DFT results

| crystal | symmetry | system | theory | remark | result |
|---|---|---|---|---|---|
| a-In-Ga-O (cation ratio In:Ga = 1:5) | - | O atom (bonded to 3 Ga; 3.63 Å from the defect) at an O vacancy (charge +2; the missing O was bonded to 3 Ga; nearest metals Ga at 2.1 Å, Ga at 2.4 Å, Ga at 3.0 Å, Ga at 3.1 Å and Ga at 3.6 Å) | r2SCAN meta-GGA | not checked against measurements; a learned potential made the glass; includes a lasting rearrangement of the glass; without the cell's charged background, about 0.2 eV higher per unit of positive charge; with the core hole its sign may differ | initial-state chemical shift of the O 1s binding energy from its mean in the defect-free film 0.28 eV; defect-induced initial-state shift in the O 1s binding energy of the same atom -0.44 eV |
| hydroxylated α-Al2O3(0001), with 15.3 bridging OH per nm² | - | band of the O-H stretch of hydrogen-bonded OH bonded to two Al (2 modes per cell) at the reacting site before the step O-H* + RuCp2 → O-Ru(C5H5)* + CpH, 1.4 nm² cell | rev-vdW-DF2 | - | mean bond length ⟨r⟩ of the stretching bonds 0.986 Å |
| amorphous In-Zn oxide (In:Zn = 2:1) | - | O atom (bonded to 3 In and 1 Zn; 2.38 Å from the defect) at an O vacancy holding one H (charge -1; as H on metal; the missing O was bonded to 4 In; nearest metals In at 2.0 Å, In at 2.2 Å, In at 2.3 Å, In at 2.6 Å and Zn at 3.5 Å) | HSE06 on r²SCAN geometries | such values missed their lab check; a learned potential made the glass; it may ionize in a larger cell; metals trap two of the electrons, and in HSE06 such forms are almost never as stable as charge +1 | ¹⁷O QCC (C_Q) 5.13 MHz |
| Mg substituting for Mo at the coincidence interface of tetragonal MoSi2(110) with Ti-terminated TiN(111) | - | one solute atom per 0.71 nm², matched at 4:9 surface cells, rotated by 0.1°, TiN strained by 0.9% and 0.6% | r2SCAN meta-GGA | not checked against measurements; an idealized interface, with no sites tried inside the TiN; the conductor would break within itself first | solute energy on the TiN fracture surface minus that on a substitutional site in bulk MoSi2 -2.18 eV |
| Hf0.75Zr0.25O2 in the tetragonal P42/nmc phase with 3.12% titanium substitution on the cation sublattice | - | relaxed lattice parameters and positions (zero stress), one Hf23Zr8TiO64 SQS, no configurational averaging | r²SCAN+rVV10 | not checked against measurements | shortest pseudocubic lattice parameter 5.051 Å; intermediate axis length of the pseudocubic unit cell 5.051 Å; longest pseudocubic axis 5.183 Å |
| SiH3CH3* dissociation to SiH2CH3* + H* over Si-precovered, Si-terminated Mo3Si(110) (17.7 adatoms/nm²) | - | supercell area of 1.35 nm² | rev-vdW-DF2 | the search may have missed a lower arrangement of the layer | Si-H bond length in the transition state (breaking bond) 1.75 Å; magnitude of the TS imaginary frequency with the slab atoms held fixed 189 1/cm; total net Bader charge of the adsorbed species in the TS geometry -0.24 e; ZPE difference between transition state and initial state -0.07 eV |
| orthorhombic Si2ON2 | Cmc2_1, orthorhombic | W(Si) | HSE06 hybrid DFT | spin-orbit coupling matters here, and is left out; less sure for a partly filled d or f shell; the host's gap may be too narrow | (2−/3−) charge transition level above the VBM 5.51 eV; (2−/3−) charge transition level below the CBM 1.08 eV |
| Au monomer on Zn(0001) | - | - | r²SCAN+rVV10 | - | adatom–Zn bond length (shortest) at the most stable site 2.56 Å; z_ad − z_top(clean) at the lowest-energy site 2.33 Å; Bader charge in the most favourable adsorption site -0.52 e; absolute Hirshfeld spin moment of the adatom at its most stable site 0.00 μB; ΔE(hcp − fcc) -0.033 eV |